Calculated properties

Compound & Space group & System & Method & Remark & Result & measured \\
\hline
MnAg$_2$ & No. 12 & ε$_{biax}$ = +0.5% in the (010) plane & PBEsol & - & volume 16 Å³ per atom & - \\
LiAgAl$_2$Sn$_2$Se$_8$ & No. 44 & +1% uniaxial strain parallel to [001] & PBEsol+D3(BJ) & - & calculated E$_g$ 0.2 eV & - \\
Y$_5$Ti$_3$N$_8$ & No. 166 & -0.8% uniaxial strain parallel to [1$\bar{1}$00] & PET-OMat-S (machine-learned potential) & - & volume 12 Å³ per atom & - \\
CH$_3$Cl & No. 14 & - & rVV10 & - & longest Cl bond length in the first coordination shell 1.815 angstrom & - \\
ordered Mg$_{0.125}$Cd$_{0.5}$Zn$_{0.375}$S & No. 156 & - & GLLB-SC & - & hole effective mass m$_h$* harmonically averaged over directions 0.608 mₑ & - \\
Pd$_2$Pb & No. 194 & ε$_{biax}$ = +2% in the (0001) plane & SevenNet-l3i5 (machine-learned potential) & - & volume 19 Å³ per atom & - \\
CuIn$_2$Bi & No. 160 & - & r2SCAN+D4 & - & calculated E$_g$ 0.0 eV & - \\
K$_2$PdH$_6$ & No. 225 & - & SOGGA & - & E$_{form}$ -0.3 eV/atom & - \\
ZrCrAl$_6$ & No. 123 & - & r2SCAN & doubtful & arithmetic mean of the Voigt and Reuss shear moduli 90.53 GPa; VRH Young's modulus 211.3 GPa; C$_{11}$ 197.5 GPa; C$_{12}$ 74.68 GPa; C$_{13}$ 46.76 GPa; C$_{33}$ 221.2 GPa & - \\
HfMo$_3$N$_4$ & No. 12 & -1% uniaxial strain parallel to [001] & PBEsol & - & average DOS within approximately ±0.2 eV of the Fermi level 0.367 states/eV per atom; total energy per atom referenced to zero strain 1.436 meV/atom; stress along the uniaxial loading direction (positive for tension) -4.246 GPa & - \\
PdPtFe$_6$ & No. 187 & - & r2SCAN & - & ρ$_{calc}$ 10.04 g/cm^3; ⟨d$_{NN}$⟩ 2.597 angstrom; lattice parameter a 5.209 angstrom; unit-cell parameter c 4.480 angstrom; Pd-site bond length averaged over the 12 nearest neighbours 2.651 angstrom & - \\
wolframite-type zinc tungsten oxide & - & ε$_{biax}$ = +1% in the (010) plane & PBEsol & doubtful & hole effective mass m$_h$* harmonically averaged over directions 1.554 mₑ & - \\
In$_6$NSb$_2$PAs$_2$ & No. 8 & ε$_{biax}$ = -1.2% in the (001) plane & PBEsol & - & volume 27 Å³ per atom & - \\
rock-salt HfC & Fm-3m & - & AM05 & - & Voigt-Reuss-Hill Poisson ratio ν$_{VRH}$ 0.194; speed of sound (longitudinal, polycrystalline) 6.316 km/s; polycrystalline shear wave velocity 3.891 km/s; elastic Debye temperature θ$_D$ 555.1 K & Poisson's ratio 0.166 (ceramic), Debye temperature 552 K (NaCl type, from elastic constants) \\
ordered Hf$_{0.5}$Zr$_{1.5}$SnAs & No. 156 & - & HSEsol & - & volume 21 Å³ per atom & - \\
Co$_2$NiRuAl$_4$ & No. 25 & - & PBEsol & - & minimum optical phonon frequency ω$_{min}$ at the Γ point (imaginary modes negative) 133.9 cm^-1 & - \\
Li3UO4 & I4/mmm & - & PBEsol & - & lattice parameter a 4.442 angstrom; unit-cell parameter c 8.377 angstrom; ρ$_{calc}$ 6.486 g/cm^3; ⟨d$_{NN}$⟩ 2.071 angstrom & - \\
AlBSb$_2$ & No. 160 & - & PET-MAD-S 1.6 (machine-learned potential) & - & B$_0$ 67 GPa & - \\
Ca$_4$CdSn$_2$ & No. 166 & at 6 GPa & PET-MAD-S 1.6 (machine-learned potential) & - & volume 27 Å³ per atom & - \\
LaMnTiSi$_2$ & No. 119 & same cell size and shape as LaMnTiGe$_2$ & LDA & - & magnetization M 0.3 Bohr magnetons per atom & - \\
baddeleyite (zirconium(IV) oxide) & - & applied [100]–[010] shear of +2.25% & PET-OMat-S (machine-learned potential) & - & total energy per atom referenced to zero strain 2.160 meV/atom; τ 2.574 GPa & - \\
monoclinic L-histidine (C$_6$H$_9$N$_3$O$_2$) & - & - & rVV10 & - & electron effective mass m* 3.94 mₑ & - \\
V$_3$Mo$_4$ & No. 139 & ε$_{biax}$ = -1.5% in the (110) plane & r2SCAN & - & ε$_{zz}$ (z normal to the (110) plane) 1.802 % & - \\
Ga$_2$B$_4$As$_3$Sb$_3$ & No. 156 & - & r2SCAN & - & electron effective mass m* 0.16 mₑ & - \\